First-principles data

With DFT (r2SCAN), we obtain for Mo2GaC MAX phase in P63/mmc (face: (0 0 1)) a minimum surface energy among terminations of the (001) plane of 1.78 J/m2 and a Φ_(001) (most stable termination) of 4.61 eV.
Calculations on GeSc₂Te in R3m with r2SCAN+rVV10 yield a ΔEf of -1.12 eV atom⁻¹.
With DFT (r2SCAN), we obtain for the (112) surface plane of Ba₂Cu₂Nd₂O₁₁Ti₂ in P4/mmm a surface formation energy of 1.26 J/m2.
With DFT (r2SCAN), we obtain for the neutral V_O defect in n = 3 Ruddlesden-Popper Ca₄O₁₀Ti₃ (under oxygen-rich conditions) a formation enthalpy of 5.39 eV.